Computed values

RPBE on r²SCAN+rVV10 geometries gives single Fe atom on unsupported 1H-phase MoSe₂ monolayer with one Mo atom removed (remark: the same calculation in r2SCAN+rVV10 missed its lab check) a binding energy (at its deepest site, against the free atom, positive if bound) of 7.55 eV and an energy relative to an adatom on the pristine sheet (at its deepest site) of -6.38 eV.
rev-vdW-DF2 predicts that Al(CH₃)* → Al* + CH₃* on the Al/Ir-terminated IrAl(110) surface (remark: the barrier may be too low, as DFT didn't follow the whole path) has a Al-C distance in the transition state (breaking bond) of 2.67 Å, a magnitude of the transition state's imaginary frequency (rigid slab) of 65 cm-1, a net Bader charge on the adsorbate in the transition state of 0.66 e and a zero-point correction to the forward barrier of -0.02 eV.
r²SCAN+rVV10 gives a surface Ti atom (bonded to H and 8 Si, and to C and Mg of the adsorbate; level with the adsorbate-free surface's top heavy atom) beside intact adsorbed MgCp2 on clean C54-TiSi₂(001) (at a coverage of 0.64/nm²) (remark: the thin slab distorts; the surface is metastable, as it has a lower form; partly dissociated, with a bond stretched by over 18%) a bond length Ti-H of 2.20 Å, a shortest bond length Ti-Si of 2.58 Å, a longest bond length Ti-Si of 2.95 Å, a bond length Ti-C (to the adsorbate) of 2.49 Å and a bond length Ti-Mg (to the adsorbate) of 3.24 Å.
HSE06-D3(BJ)//r²SCAN+rVV10 gives the reaction N-AlMe2* + NH3 + NH3 → N-AlMe(NH2)* + CH4 + NH3 (co-reactant's ligand exchange; following N-H* + AlMe3 → N-AlMe2* + CH4; the grafted Al is bonded to one N and one NH2 of the surface) on AlN(101̄0) with Al-NH₂ and N-H surface groups, one on each top Al and N atom (A = 0.93 nm² per surface cell) (remark: r2SCAN+rVV10 missed its lab check on barriers; a higher saddle may lie on the way) an activation barrier (from the adsorbed state) of 2.16 eV, a transition-state energy (relative to the separated reactants) of 1.36 eV and a reverse barrier (from the adsorbed products) of 2.62 eV.
r²SCAN + harmonic transition-state theory gives a regular O atom near the interface of amorphous Al2O3 on amorphous InGaZnO4 (0.7 Å into the amorphous InGaZnO4 from interface 2, total charge +1, reaction: O-H → H on another O, sought towards the channel's middle) (remark: one path at one site in one model; only H's modes are counted; no tunnelling; not checked against measurements) a kinetic isotope effect on the forward rate, hydrogen over deuterium (at 125 °C) of 3.7 and a kinetic isotope effect on the forward rate, hydrogen over deuterium (at 400 °C) of 2.4.
PBE0-D3(BJ)/SMD//B3LYP-D4 with no outer waters predicts that the aqueous conversion of [WO3(C2H4NO2)(OH)]²⁻ (distorted octahedral, singlet, ligand bound by 1 amine N and 1 carboxyl O) to [WO3(C2H4NO2)(OH)]²⁻ (trigonal bipyramidal, singlet, ligand bound by 1 amine N) (ligand, in any protonation state: glycinate) (remark: not checked against measurements) has a standard Gibbs energy change at 25 °C of -0.1 kJ/mol.
PBEsol gives LuRh₂ Laves phase (r²SCAN geometry) a ballistic conductance per area (across the (001) plane) of 0.482 ×10¹⁵ S/m², a ballistic conductance per area (across the (110) plane) of 0.482 ×10¹⁵ S/m² and a ballistic conductance per area (across the (111) plane) of 0.469 ×10¹⁵ S/m².
LC-ωPBE-D3(BJ)/SMD//B3LYP-D4 gives the reaction of HF with Si(OH)₃(OSiH₃) in water to give H₂O and SiF(OH)₂(OSiH₃) (1 M undissociated species in pure water, implicit solvent only) (remark: checked against only a few measurements; the continuum hydrates HF too weakly) a Gibbs energy of reaction at 25 °C of -31.8 kJ/mol.
LAK on r²SCAN geometries gives an In atom (bonded to 6 O; 2.89 Å from the defect) at interstitial H (charge +1; as a hydroxyl; nearest metals Zn at 2.4 Å, In at 2.7 Å, In at 2.9 Å, Zn at 2.9 Å and In at 2.9 Å) in amorphous InGaZnO₄ (a-InGaZnO₄) (remark: such values missed their lab check, which had only other elements; a learned potential made the glass; includes a lasting rearrangement of the glass) a quadrupole coupling C_Q of ¹¹⁵In of 186 MHz.
RPBE//rev-vdW-DF2 gives an adlayer of NH3 on Si-terminated hexagonal MoSi2(10-11) (1.07 nm² cell) (remark: not checked against measurements) a mean adsorption energy per adsorbate (negative if bound) (0.9 per nm²) of -0.49 eV.
PBEsol ΔSCF on r²SCAN+rVV10 geometries predicts that a Cl atom (bonded to 3 Co of the surface; one of 2 alike) of reacted BCl3 (split into BCl (on Co) and 2 × Cl (on Co)) on bare Co(0001) (coverage 1.19 per nm²) (remark: its lab check passed, but had no case like this; other products may be lower) has a core-level Cl 2p3/2 binding energy (from the Fermi level, calibrated to one measured line) of 198.70 eV.
optB88-vdW//r²SCAN+rVV10 predicts that the reaction HfI4 → HfI3* + I* at a full inhibitor layer of pyridine (bound by pyridine → pyridine*; 2.5 per nm²) on clean ruthenium (0001) surface (A = 1.57 nm² per cell) (remark: not checked against measurements; from a constrained structure, not a true saddle; the inhibitors move aside, over an unknown barrier) has a transition-state energy (relative to the separated reactants) of -1.68 eV and a shift of the transition-state energy by the inhibitor (inhibited less uninhibited surface, each at its best site) of 2.96 eV.